[LAK on r2SCAN geometries] amorphous InGaZnO4 (cooled at 3 K/ps), O atom (bonded to 2 Ga and 1 Zn; 3.19 Å from the defect) at an O vacancy (charge 0; the missing O was bonded to 1 In, 1 Ga and 2 Zn; nearest metals Ga at 1.6 Å, Zn at 1.9 Å, Zn at 2.5 Å, In at 2.5 Å and Ga at 3.5 Å) (remark: such values missed their lab check; a learned potential made the glass): ¹⁷O quadrupole coupling C_Q (eQV_zz/h) = 3.85 MHz